1. N₂O* dissociation to NO* + N* on PF₃/Ru(0001) with 2.9 PF₃ species/nm², slab area 1.02 × 10⁻¹⁴ cm² per cell: harmonic transition-state theory on RPBE//rev-vdW-DF2 log10 of the forward rate constant in s⁻¹ at 200 °C 13.0, log10 of the forward rate constant in s⁻¹ at 300 °C 13.1, log10 of the forward rate constant in s⁻¹ at 400 °C 13.1, common logarithm of the rate constant of the back reaction in s⁻¹ per site, at 300 °C and unit coverages -7.0, log10(sr) at 300 °C, with sr the reactive sticking coefficient without blocking by the layer -4.6
2. HCOOH* dissociation to COOH* + H* on (CH₃)₃CN/Mo(110) with 1.7 (CH₃)₃CN species/nm², slab area 1.75 × 10⁻¹⁴ cm² per cell: harmonic transition-state theory on RPBE//rev-vdW-DF2 log10 of the forward rate constant in s⁻¹ at 200 °C 12.6, log10 of the forward rate constant in s⁻¹ at 300 °C 12.8, log10 of the forward rate constant in s⁻¹ at 400 °C 12.9, common logarithm of the rate constant of the back reaction in s⁻¹ per site, at 300 °C and unit coverages 5.2
3. surface step MoF₆* + H* → MoF₅* + HF* on the Si-terminated (112) surface of tetragonal MoSi₂ with 7.3 pre-adsorbed H per nm², slab area 1.24 × 10⁻¹⁴ cm² per cell: harmonic transition-state theory on optB88-vdW//rev-vdW-DF2 (remark: the same calculation in rev-vdW-DF2 missed its lab check on clean surfaces' barriers; the layer rearranges into a higher form than its reference, and a lower one may exist; a ligand has nearly left the adsorbed molecule; a lower path, on which other bonds change too, may exist; may be too fast, as any rise to the separated fragments isn't counted) log₁₀(k1/s⁻¹), forward step, per site with θ = 1 for each adsorbed reactant, T = 200 °C -13.1, log₁₀(k1/s⁻¹), forward step, per site with θ = 1 for each adsorbed reactant, T = 300 °C -8.3, log₁₀(k1/s⁻¹), forward step, per site with θ = 1 for each adsorbed reactant, T = 400 °C -4.9
4. reaction HI* → H* + I* on Si-terminated NbSi₂(101̄2) precovered with 5.2 I per nm², slab area 1.53 × 10⁻¹⁴ cm² per cell: harmonic transition-state theory on rev-vdW-DF2 (remark: this method missed its lab check on clean surfaces' barriers; the surface itself rearranges; the saddle is mainly another motion than the bond's breaking) log10 of the forward rate constant in s⁻¹ at 200 °C 10.7, log10 of the forward rate constant in s⁻¹ at 300 °C 11.0, log10 of the forward rate constant in s⁻¹ at 400 °C 11.2, common logarithm of the rate constant of the back reaction in s⁻¹ per site, at 300 °C and unit coverages 2.0
5. reaction IrCp(CO)2* → Ir(cyclo[CCHCHCHCH])(CO)2* + H* on Ir(111) precovered with 5.6 NH per nm², slab area 1.61 × 10⁻¹⁴ cm² per cell: harmonic transition-state theory on optB88-vdW//rev-vdW-DF2 (remark: the same calculation in rev-vdW-DF2 missed its lab check on clean surfaces' barriers; the layer rearranges into a lower form than its reference; the layer has a lower arrangement that the search missed; counts from the reactant's rearranged layer; the top may be too high, as its layer is in a higher form than the reactant's; the search may have missed a lower arrangement of the layer; may be too fast, as any rise to the separated fragments isn't counted) log10 of the forward rate constant in s⁻¹ at 200 °C -1.1, log10 of the forward rate constant in s⁻¹ at 300 °C 1.3, log10 of the forward rate constant in s⁻¹ at 400 °C 3.0
6. reaction Hf(Cp)* → Hf* + (Cp)* on Si-terminated HfSi(210) (axes b < c < a): harmonic transition-state theory on RPBE//rev-vdW-DF2 (remark: a much lower path may exist) log10 of the forward rate constant in s⁻¹ at 200 °C -9.9, log10 of the forward rate constant in s⁻¹ at 300 °C -5.8, log10 of the forward rate constant in s⁻¹ at 400 °C -3.0, common logarithm of the rate constant of the back reaction in s⁻¹ per site, at 300 °C and unit coverages 9.1
7. loss of one H atom from adsorbed CH₃O to the Hf/N-terminated HfN(100) surface, leaving HCHO* and H*: harmonic transition-state theory on rev-vdW-DF2 (remark: this method missed its lab check on barriers) log10 of the forward rate constant in s⁻¹ at 200 °C -1.6, log10 of the forward rate constant in s⁻¹ at 300 °C 0.7, log10 of the forward rate constant in s⁻¹ at 400 °C 2.4, common logarithm of the rate constant of the back reaction in s⁻¹ per site, at 300 °C and unit coverages 3.9
8. the reaction Rh(cod)(Cp)* + H* → Rh(cod)* + CpH* on Rh(111) precovered with 10.2 H per nm², 1.57 nm² cell, cod: 1,5-cyclooctadiene: harmonic transition-state theory on rev-vdW-DF2 (remark: this method missed its lab check on clean surfaces' barriers; a lower path may have been missed; only an estimate, as no saddle converged; may be too fast, as any rise to the separated fragments isn't counted) log₁₀(k1/s⁻¹), forward step, per site with θ = 1 for each adsorbed reactant, T = 200 °C 2.9, log₁₀(k1/s⁻¹), forward step, per site with θ = 1 for each adsorbed reactant, T = 300 °C 4.6, log₁₀(k1/s⁻¹), forward step, per site with θ = 1 for each adsorbed reactant, T = 400 °C 5.8
9. surface reaction AlCl₂I* → AlClI* + Cl* over θ-CuAl₂(101) (Al/Cu termination): harmonic transition-state theory on RPBE//rev-vdW-DF2 log10 of the forward rate constant in s⁻¹ at 200 °C 11.9, log10 of the forward rate constant in s⁻¹ at 300 °C 12.1, log10 of the forward rate constant in s⁻¹ at 400 °C 12.2, common logarithm of the rate constant of the back reaction in s⁻¹ per site, at 300 °C and unit coverages 11.6, base-10 logarithm of the reactive sticking coefficient at 300 °C 0.0
10. CoCl₂* + H* -> CoCl* + HCl* on Co/Si-terminated CoSi(100), H precoverage 15.4 per nm², slab area 1.17 × 10⁻¹⁴ cm² per cell: harmonic transition-state theory on rev-vdW-DF2 (remark: this method missed its lab check on clean surfaces' barriers; no saddle, and the path may rise further) log₁₀(k1/s⁻¹), forward step, per site with θ = 1 for each adsorbed reactant, T = 200 °C -1.7, log₁₀(k1/s⁻¹), forward step, per site with θ = 1 for each adsorbed reactant, T = 300 °C 1.1, log₁₀(k1/s⁻¹), forward step, per site with θ = 1 for each adsorbed reactant, T = 400 °C 3.0
11. reaction Ru(acac)3* → Ru(CH3C(O)CC(CH3)O)(acac)2* + H* on Al-terminated RuAl(100) precovered with 2.5 CH3 per nm², 1.61 nm² cell, acac: acetylacetonate: harmonic transition-state theory on r²SCAN+rVV10//rev-vdW-DF2 (remark: the same calculation in rev-vdW-DF2 missed its lab check on clean surfaces' barriers; may be too fast, as any rise to the separated fragments isn't counted) log10 of the forward rate constant in s⁻¹ at 200 °C -9.4, log10 of the forward rate constant in s⁻¹ at 300 °C -5.5, log10 of the forward rate constant in s⁻¹ at 400 °C -2.9
12. the reaction Zr(CH3)2(Cp)* → Zr(CH3)(Cp)* + CH3* on Al-terminated D023-ZrAl3(110): harmonic transition-state theory on r²SCAN+rVV10//rev-vdW-DF2 (remark: the same calculation in rev-vdW-DF2 missed its lab check on barriers) log10 of the forward rate constant in s⁻¹ at 200 °C 9.6, log10 of the forward rate constant in s⁻¹ at 300 °C 10.2, log10 of the forward rate constant in s⁻¹ at 400 °C 10.6, common logarithm of the rate constant of the back reaction in s⁻¹ per site, at 300 °C and unit coverages 6.4
13. reaction Si3H8* + Cl* → SiH3SiH2SiH2* + HCl* on Ru/Si-terminated CsCl-type RuSi(110) precovered with 7.2 Cl per nm², slab area 0.97 × 10⁻¹⁴ cm² per cell: harmonic transition-state theory on rev-vdW-DF2 (remark: this method missed its lab check on clean surfaces' barriers; the surface itself rearranges; the layer rearranges into a higher form than its reference, and a lower one may exist; it may split as it lands; the barrier may be too high, as the path starts above the reactants' lowest state; the barrier may be too low, as DFT didn't follow the whole path) log₁₀(k1/s⁻¹), forward step, per site with θ = 1 for each adsorbed reactant, T = 200 °C -12.9, log₁₀(k1/s⁻¹), forward step, per site with θ = 1 for each adsorbed reactant, T = 300 °C -8.2, log₁₀(k1/s⁻¹), forward step, per site with θ = 1 for each adsorbed reactant, T = 400 °C -4.9
14. the reaction Al(C2H5)2(Cp)* → Al(C2H5)2* + (Cp)* on Al/Ni-terminated NiAl(110): harmonic transition-state theory on r²SCAN+rVV10//rev-vdW-DF2 (remark: the same calculation in rev-vdW-DF2 missed its lab check on barriers; an adsorbate's ring lies on the surface, and has nearly left its metal; no saddle was found on the path) log10 of the forward rate constant in s⁻¹ at 200 °C 11.0, log10 of the forward rate constant in s⁻¹ at 300 °C 11.5, log10 of the forward rate constant in s⁻¹ at 400 °C 11.9
15. reaction SiCl₃OCH(CH₂N(CH₃)₂)(CH₃)* ⟶ dmap* + SiCl₃* on a NiSi(010) slab terminated by Ni and Si (cell axes ordered b < a < c), dmap: 1-dimethylamino-2-propoxide: harmonic transition-state theory on r²SCAN+rVV10//rev-vdW-DF2 (remark: the same calculation in rev-vdW-DF2 missed its lab check on barriers; the surface itself rearranges; it probably has a faster way to split; only an estimate, as no saddle converged) log10 of the forward rate constant in s⁻¹ at 200 °C 2.4, log10 of the forward rate constant in s⁻¹ at 300 °C 4.1, log10 of the forward rate constant in s⁻¹ at 400 °C 5.3, common logarithm of the rate constant of the back reaction in s⁻¹ per site, at 300 °C and unit coverages -5.7, base-10 logarithm of the reactive sticking coefficient at 300 °C -0.9
16. reaction CH* → C* + H* on Al-terminated Al3Ti(110) precovered with 10.7 C per nm², slab area 1.4 × 10⁻¹⁴ cm² per cell: harmonic transition-state theory on optB88-vdW//rev-vdW-DF2 (remark: the same calculation in rev-vdW-DF2 missed its lab check on clean surfaces' barriers; the surface itself rearranges; the layer rearranges into a lower form than its reference; an adsorbed state may be short-lived; the layer has a lower arrangement that the search missed; counts from the reactant's rearranged layer; may include a further rebuilding of the surface) log10 of the forward rate constant in s⁻¹ at 200 °C 0.0, log10 of the forward rate constant in s⁻¹ at 300 °C 2.3, log10 of the forward rate constant in s⁻¹ at 400 °C 3.9
17. reaction Zn(iPr-amd)(C2H5)* → Zn(iPr-amd)* + C2H5* on Co(0001), iPr-amd: N,N'-diisopropylacetamidinate: harmonic transition-state theory on optB88-vdW//rev-vdW-DF2 (remark: the same calculation in rev-vdW-DF2 missed its lab check on barriers) log10 of the forward rate constant in s⁻¹ at 200 °C 7.1, log10 of the forward rate constant in s⁻¹ at 300 °C 8.0, log10 of the forward rate constant in s⁻¹ at 400 °C 8.6, common logarithm of the rate constant of the back reaction in s⁻¹ per site, at 300 °C and unit coverages 7.8, base-10 logarithm of the reactive sticking coefficient at 300 °C 0.0
18. SiH₂CH₃(ads) → SiHCH₃(ads) + H(ads) on C54-TiSi₂(131) (Si/Ti termination, a < b < c): harmonic transition-state theory on optB88-vdW//rev-vdW-DF2 (remark: the same calculation in rev-vdW-DF2 missed its lab check on barriers) log10 of the forward rate constant in s⁻¹ at 200 °C 9.9, log10 of the forward rate constant in s⁻¹ at 300 °C 10.6, log10 of the forward rate constant in s⁻¹ at 400 °C 11.0, common logarithm of the rate constant of the back reaction in s⁻¹ per site, at 300 °C and unit coverages 9.7
19. elementary step SiFCH₃* + * → SiCH₃* + F* on Mo₅Si₃(110) with Si termination: harmonic transition-state theory on r²SCAN+rVV10//rev-vdW-DF2 (remark: the same calculation in rev-vdW-DF2 missed its lab check on barriers) log10 of the forward rate constant in s⁻¹ at 200 °C 4.0, log10 of the forward rate constant in s⁻¹ at 300 °C 5.5, log10 of the forward rate constant in s⁻¹ at 400 °C 6.6, common logarithm of the rate constant of the back reaction in s⁻¹ per site, at 300 °C and unit coverages 7.7
20. reaction ScCp3* + H* → ScCp2* + CpH* on Al/Sc-terminated Al3Sc(111) precovered with 6.9 H per nm², slab area 2.03 × 10⁻¹⁴ cm² per cell: harmonic transition-state theory on RPBE//rev-vdW-DF2 (remark: the surface itself rearranges; the search may have missed a lower arrangement of the layer; a lower path, on which other bonds change too, may exist; only an estimate, as no saddle converged; may be too fast, as any rise to the separated fragments isn't counted) log₁₀(k1/s⁻¹), forward step, per site with θ = 1 for each adsorbed reactant, T = 200 °C -2.4, log₁₀(k1/s⁻¹), forward step, per site with θ = 1 for each adsorbed reactant, T = 300 °C 0.5, log₁₀(k1/s⁻¹), forward step, per site with θ = 1 for each adsorbed reactant, T = 400 °C 2.5
21. reaction CNH* → NH* + C* on Al/Cu-terminated η2-CuAl(001) (axes b < c < a): harmonic transition-state theory on rev-vdW-DF2 (remark: this method missed its lab check on barriers; the surface itself rearranges) log10 of the forward rate constant in s⁻¹ at 200 °C 1.0, log10 of the forward rate constant in s⁻¹ at 300 °C 3.1, log10 of the forward rate constant in s⁻¹ at 400 °C 4.6, common logarithm of the rate constant of the back reaction in s⁻¹ per site, at 300 °C and unit coverages 0.5
22. reaction Co(acac)3* → Co(acac)2* + acac* on Co/Si-terminated CoSi2(110), acac: acetylacetonate: harmonic transition-state theory on r²SCAN+rVV10//rev-vdW-DF2 (remark: the same calculation in rev-vdW-DF2 missed its lab check on barriers; DFT didn't follow the whole path) log10 of the forward rate constant in s⁻¹ at 200 °C 7.8, log10 of the forward rate constant in s⁻¹ at 300 °C 8.9, log10 of the forward rate constant in s⁻¹ at 400 °C 9.7, common logarithm of the rate constant of the back reaction in s⁻¹ per site, at 300 °C and unit coverages -8.9, base-10 logarithm of the reactive sticking coefficient at 300 °C 0.0
23. the reaction CH2CHCHCH* → CHCHCHCH* + H* on Al-terminated Ni2Al3(10-11): harmonic transition-state theory on RPBE//rev-vdW-DF2 log10 of the forward rate constant in s⁻¹ at 200 °C 0.9, log10 of the forward rate constant in s⁻¹ at 300 °C 3.2, log10 of the forward rate constant in s⁻¹ at 400 °C 4.7, common logarithm of the rate constant of the back reaction in s⁻¹ per site, at 300 °C and unit coverages 4.5